First-principles data

| compound | symmetry | system | theory | remark | result |
|---|---|---|---|---|---|
| amorphous Ga-Zn oxide (Ga:Zn = 1:2) | - | O atom (bonded to 1 Ga and 3 Zn; 2.65 Å from the defect) at an O vacancy holding one H (charge +1; as H on metal; the missing O was bonded to 1 Ga and 3 Zn; nearest metals Ga at 1.9 Å, Zn at 2.0 Å, Zn at 2.5 Å, Zn at 2.6 Å and Zn at 3.5 Å) | r2SCAN | such values missed their lab check; a learned potential made the glass | NQCC C_Q for ¹⁷O 1.81 MHz; EFG asymmetry parameter η 0.07 |
| Sc(Me-amd)Cp2 adsorbed on Al/Sc-terminated Al3Sc(111) precovered with 15.3 Al per nm² | - | 2.03 nm² cell, Me-amd: N,N'-dimethylacetamidinate | RPBE//rev-vdW-DF2 | the same calculation in rev-vdW-DF2 missed its lab check on clean surfaces; the surface itself rearranges; the layer rearranges into a higher form than its reference, and a lower one may exist; the clean surface was searched harder than the layer | E_ads − E_ads(clean surface), positive if weaker 0.18 eV |
| dried amorphous SiO2, with strained, exposed Si and 1.4 free OH per nm² | - | C atom (in C3H8N; bonded to 3 H and N; one of 2 alike) of reacted Hf(NEtMe)4 (split into C6H16HfN2 (on O and Si) and 2 × C3H8N (on Si)), coverage 0.69 per nm² | PBEsol ΔSCF on r²SCAN+rVV10 geometries | not checked against measurements; one small patch, and a learned potential made the glass; the surface is metastable, as it has a lower form; other products may be lower | core-level C 1s binding-energy shift relative to C bonded to 3 H and N in gaseous Hf(NEtMe)4, a mean over 4 such atoms 0.09 eV |
| Ge–F bond-breaking reaction of Ge(OH)₃-F with H₃PO₄ in water | - | 3 extra explicit H2O, [etchant] = 1 M, associative pathway | ωB97M-V/SMD//B3LYP-D4 | this method missed its lab check | gas-phase electronic component of the free-energy barrier at 25 °C 72.3 kJ mol⁻¹; continuum solvation component of the Gibbs free energy barrier at 25 °C -27.0 kJ mol⁻¹; contribution of the zero-point energy change to the free energy of activation at 25 °C -2.5 kJ mol⁻¹; thermal enthalpy correction to ΔG‡ (excluding ZPE) at 25 °C -1.9 kJ mol⁻¹; entropy term (-TΔS) of the free energy barrier at 25 °C 4.6 kJ mol⁻¹ |
| reaction Mo(CH2CHCH2)Cp(CO)2* → Mo(CH2CHCH2)(CO)2* + (Cp)* on Mo(321) precovered with 10.8 H per nm² | - | 1.67 nm² surface supercell | rev-vdW-DF2 | this method missed its lab check on clean surfaces' barriers; the barrier may be too high, as the path starts above the reactants' lowest state | Ea,app (from the gas-phase reactant) -2.62 eV |
| CaAg2 | Imma | - | r²SCAN with spin–orbit coupling | not checked against measurements | ρ₀λ product along a (constant mean free path approximation) 12.2 ×10⁻¹⁶ Ω m²; resistivity–mean free path product for transport along b, constant-λ approximation 19.5 ×10⁻¹⁶ Ω m²; resistivity–mean free path product for transport along c, constant-λ approximation 16.1 ×10⁻¹⁶ Ω m²; (ρ₀λ)_avg, average over transport directions, constant mean free path 15.3 ×10⁻¹⁶ Ω m² |
| β-PbF2(111) | - | reaction Pb(HCOO)* + F* → Pb vacancy + PbF(HCOO)(g) at a top Pb atom (originally bonded to 7 F), 1.35 nm² cell | HSE06-D3(BJ)//r²SCAN+rVV10 | not checked against measurements; may include a rearrangement of the surface; the vacancy's form may be peculiar to r2SCAN+rVV10 | desorption energy (E_des) of the etch product 2.72 eV |
| Zn on Si's site near the interface of pseudomorphic Si0.75Ge0.25 on Si(001) | - | depth 2.0 Å in Si (interface 1), site coordinated by 4 Si | HISS | one site in one model; the same calculation in HSE06 missed its lab check | (0/-1) charge transition level above the VBM of Si₀.₇₅Ge₀.₂₅ 0.07 eV; (-1/-2) charge transition level above the VBM of Si₀.₇₅Ge₀.₂₅ 0.56 eV |